First-principles data

K2AgNbO4 [Amm2] was studied in DD-r2SCANH with spin-orbit coupling, where its excess of the least direct gap over the band gap by DD-r2SCANH equals 0.37 eV.